Simulation summary

Fe2AgS4 (space group Fd-3m) was studied in SevenNet-0 (machine-learned potential) (remark: not the ground state; without LO-TO splitting), where its ω_max(Γ) equals 372 cm-1.